Ca<sub>2</sub>Pd<sub>2</sub>CoNiP<sub>4</sub> (space group C222) | r2SCAN meta-GGA | DOS within ~0.2 eV of E<sub>F</sub>: 0.456 states/eV per atom | spin polarization ratio near the Fermi energy: -20.42 % | largest atomic spin magnetic moment: 1.391 Bohr magnetons
KTaO3 (space group Pm-3m), -2% uniaxial strain along [111] | GGA-PBEsol | strain energy E<sub>s</sub>: 4.134 meV atom⁻¹ | uniaxial stress σ (positive in tension): -5.217 GPa